First-principles data

* triclinic Ba2As2TeO9 (#2): r²SCAN B0 48 GPa
* V6CoGa (Pm-3): r²SCAN B0 204 GPa
* CaAg2GeS4 (I222): r²SCAN B0 43 GPa
* triclinic LaTi11O20 (#2): r2SCAN+U B0 153 GPa
* cubic Ca4SiP4 (#218): r²SCAN B0 61 GPa
* hexagonal yttrium indate (#185): r²SCAN B0 158 GPa
* cubic Nb6VAl (#200): r²SCAN B0 168 GPa
* trigonal YRhTeO6 (#163): r²SCAN B0 164 GPa
* monoclinic Mg2FeSbO6 (#11): r2SCAN+U B0 179 GPa
* orthorhombic CuGaCl4 (#33): r²SCAN B0 9 GPa
* C6H12MnN8O4 (P-1): r2SCAN+rVV10 B0 20 GPa
* tetragonal LaY6Sc (#123): r²SCAN B0 37 GPa